DFT results

With r2SCAN, we obtain for Hf₂SnN (#166) a density of 12.10 g/cm³, a mean distance to the nearest neighbour of 2.453 Å, a lattice constant a of 3.253 Å, a lattice constant c of 22.00 Å and a mean distance from the Hf site to its 3 nearest neighbours of 2.246 Å.

Calculations on BeCd₃Te₃S (#8) with r2SCAN yield a density of 5.457 g/cm³, a mean distance to the nearest neighbour of 2.432 Å, a lattice constant a of 8.671 Å, a lattice constant b of 8.777 Å, a lattice constant c of 7.397 Å and a β of the conventional cell of 124.6 °.